Simulation summary

DFT-r2SCAN predicts that BaGa2O4 (Cc) (at 300 K) has a lattice thermal conductivity along the a axis of 2.6 W/m-K, a lattice contribution to the b-axis thermal conductivity of 1.9 W/m-K and a c-axis lattice thermal conductivity of 3.1 W/m-K.

r²SCAN+rVV10 gives Ba3CeZrS6 (R-3c) (at 600 K) a lattice thermal conductivity along the a axis of 0.87 W/m-K, a lattice contribution to the b-axis thermal conductivity of 0.87 W/m-K and a c-axis lattice thermal conductivity of 1.4 W/m-K.

r²SCAN+rVV10 predicts that GaAgSiSe4 (#82) (at T = 300 K) has a lattice thermal conductivity along the a axis of 2.0 W/m-K, a lattice contribution to the b-axis thermal conductivity of 2.0 W/m-K and a c-axis lattice thermal conductivity of 2.2 W/m-K.

r²SCAN+U predicts that VMgSrF6 (#163) (at T = 600 K) has a lattice thermal conductivity (kL) of 2.1 W/m-K, a lattice thermal conductivity without isotope scattering of 2.1 W/m-K, a phonon thermal conductivity for a grain size of 100 nm of 1.9 W/m-K, a lattice contribution to the thermal diffusivity of 0.77 mm²/s, a volumetric specific heat at constant volume of 2.79 MJ/(m³ K) and a mode-heat-capacity-weighted average anharmonic linewidth as a percentage of frequency of 5.8.

DFT-r2SCAN gives Ba2GeS3F2 (#62) (at T = 300 K) a lattice thermal conductivity along the a axis of 3.6 W/m-K, a lattice contribution to the b-axis thermal conductivity of 2.5 W/m-K and a c-axis lattice thermal conductivity of 2.3 W/m-K.

r²SCAN+rVV10 predicts that ZrBa4Se6 (#167) (at T = 600 K) has a lattice thermal conductivity along the a axis of 0.64 W/m-K, a lattice contribution to the b-axis thermal conductivity of 0.64 W/m-K and a c-axis lattice thermal conductivity of 0.84 W/m-K.

DFT-r2SCAN gives Ca3SbN (Pm-3m) (at 300 K) a lattice thermal conductivity (kL) of 6.6 W/m-K, a lattice thermal conductivity without isotope scattering of 6.7 W/m-K, a phonon thermal conductivity for a grain size of 100 nm of 4.9 W/m-K, a lattice contribution to the thermal diffusivity of 4.0 mm²/s, a volumetric specific heat at constant volume of 1.65 MJ/(m³ K) and a mode-heat-capacity-weighted average anharmonic linewidth as a percentage of frequency of 1.7.

r²SCAN+U gives MnBa3Sb2O9 (#164) (at T = 600 K) a lattice thermal conductivity along the a axis of 2.5 W/m-K, a lattice contribution to the b-axis thermal conductivity of 2.5 W/m-K and a c-axis lattice thermal conductivity of 2.1 W/m-K.

r²SCAN+rVV10 gives iron indium sulfide (FeIn2S4) (#121) (at T = 600 K) a lattice thermal conductivity (kL) of 3.5 W/m-K, a lattice thermal conductivity without isotope scattering of 3.5 W/m-K, a phonon thermal conductivity for a grain size of 100 nm of 2.3 W/m-K, a lattice contribution to the thermal diffusivity of 2.1 mm²/s, a volumetric specific heat at constant volume of 1.68 MJ/(m³ K) and a mode-heat-capacity-weighted average anharmonic linewidth as a percentage of frequency of 3.0.

DFT-r2SCAN gives NiAs-type aluminum phosphide (at T = 600 K) (remark: metallic, and in good metals electrons carry most of the heat; by r2SCAN, their part is 21 W/(m K) at 300 K; the lattice part leaves out scattering by electrons, so may be too high) a lattice thermal conductivity along the a axis of 3.5 W/m-K, a lattice contribution to the b-axis thermal conductivity of 3.5 W/m-K and a c-axis lattice thermal conductivity of 4.8 W/m-K.

r²SCAN+U gives NiGeF6 (P-31c) (at 600 K) a lattice thermal conductivity along the a axis of 3.9 W/m-K, a lattice contribution to the b-axis thermal conductivity of 3.9 W/m-K and a c-axis lattice thermal conductivity of 5.0 W/m-K.

r²SCAN+rVV10 gives Cs3Nb2Cl9 (P63/mmc) (at 300 K) a lattice thermal conductivity (kL) of 0.57 W/m-K, a lattice thermal conductivity without isotope scattering of 0.58 W/m-K, a phonon thermal conductivity for a grain size of 100 nm of 0.49 W/m-K, a lattice contribution to the thermal diffusivity of 0.42 mm²/s, a volumetric specific heat at constant volume of 1.35 MJ/(m³ K) and a mode-heat-capacity-weighted average anharmonic linewidth as a percentage of frequency of 4.1.